Calculated properties

At the LDA level, CdPbSe2 [P4/mmm, no. 123] shows a computed bandgap energy of 0.00 eV.
According to HSE06@PBE, the (110) surface of MgCdTe2 [I-42d] (6.9 Å film) has a computed bandgap energy of 2.61 eV.
According to RPBE, the (11-20) TiSiC2 surface [P3m1, no. 156] (8.1-Å-thick slab) has a computed bandgap energy of 1.00 eV.
Experiment gives bulk ScP (Fm-3m) a band gap of 1.1 eV. At the PBEsol level, the (110) surface of rock-salt ScP [Fm-3m] (7.4 Å film) shows a computed bandgap energy of 0.00 eV.
As measured, AlN (hexagonal, P63mc) has a band gap of 6.28 eV (0 K). At the PBE level, rock-salt aluminum nitride shows a computed bandgap energy of 4.37 eV.
In the lab, bulk MgTi2O5 (pseudobrookite, Cmcm) shows a band gap of 3.4 eV. According to PBEsol, the (001) pseudobrookite-type magnesium dititanate surface (15.0-Å-thick slab) has a computed bandgap energy of 2.26 eV.
According to revPBE+U, SnPbZrTiO6 [R3m, no. 160] has a computed bandgap energy of 2.39 eV.
According to PBEsol, the (010) SnSi2Ge3 surface [Imm2, no. 44] (H-terminated 18.2 Å slab) has a computed bandgap energy of 0.43 eV.
According to HSE06, cadmium selenate [Cmcm, no. 63] has a computed bandgap energy of 3.56 eV.
At the r2SCAN level, the (110) surface of IrNiGeSi [Pmm2] (4.5 Å film) shows a computed bandgap energy of 0.00 eV.
At the LDA level, the (110) HfZrC2 surface [P4/mmm, no. 123] (7.0-Å-thick slab) shows a computed bandgap energy of 0.00 eV.
According to HSE06, inverse perovskite Sr3PbO has a computed bandgap energy of 0.20 eV.
Measurements on bulk SiO2 (quartz, P3121) find a band gap of 9.0 eV (approximate). At the PBEsol level, the (0001) surface of α-quartz SiO2 [P3221] (9.1 Å film) shows a computed bandgap energy of 3.65 eV.
According to HSE06, HfGe5N4O6 [Cm, no. 8] has a computed bandgap energy of 2.72 eV.
According to LDA, the (001) B1 tin carbide surface (9.5-Å-thick slab) has a computed bandgap energy of 0.00 eV.
At the MS2 level, a (110) film of Ta (about 9 Å thick) shows a computed bandgap energy of 0.00 eV.